DFT results

When P42/mnm IrO2(100) on Ia-3 Gd2O3(110) is calculated with r2SCAN+rVV10, the shortest distance across is 1.98 Å and the interface dipole is 2.56 eV.